Simulation summary

- Nb3S6Ti in P6322: r²SCAN formation energy per atom -1.5 eV/atom
- ZnxNi1−xO (x = 0.938) in P63mc, random substitutional alloy: r²SCAN mean abs. μ_spin in Ni spheres 1.58 μB
- K2S2SeTh in C2/m, N-on-Se substitution (N(Se)), in the growth that favours it most: r2SCAN+rVV10 with HSE06 band edges (remark: further charges may be stable) charge-state +2 formation energy (E_F at the VB maximum) 0.72 eV, charge-state +1 formation energy (E_F at the VB maximum) 1.18 eV, charge-state -1 formation energy (E_F at the VB maximum) 3.46 eV
- BaBi2O4 in C2/m, Cl-on-O substitution (Cl(O)), site 4i at 0.34 0 0.58, in the growth that favours it most: r2SCAN+rVV10 with HSE06 band edges (remark: further charges may be stable) defect formation energy at mid-gap 0.97 eV
- Bi3In4S10 in P-1, Br-on-S substitution (Br(S)), site 2i at 0.37 0.52 0.9, in the growth that favours it most: r2SCAN with HSE06 band edges defect formation energy at mid-gap 0.28 eV
- Ge2O6Ti in C2/c, Al-on-Ti substitution (Al(Ti)): r2SCAN with HSE06 band edges zero-phonon energy for electron capture at a centre of charge 0 3.43 eV, E_rel (e⁻ capture at q = 0) 1.22 eV, avg. phonon energy (e⁻ capture at q = 0) 62 meV, classical barrier for nonradiative electron capture in the 0 charge state 1.00 eV, photoluminescence peak energy for radiative recombination of a conduction-band electron with the defect in charge state 0 2.21 eV, PL FWHM (300 K, electron capture, initial charge 0) 0.71 eV
- AuCuSn in I4/mmm, (110) surface, terminated by a half-occupied layer of Cu, with AuSn beneath: r²SCAN directionally averaged tensile surface stress 0.7 N/m
- Ga2Te3 in Cc, Mg on Ga's site, site 4a at 0 0.09 0: r2SCAN+rVV10 with HSE06 band edges acceptor ionization energy (0/-1) 0.03 eV, charge-state transition level (0/-1) under the CBM 1.32 eV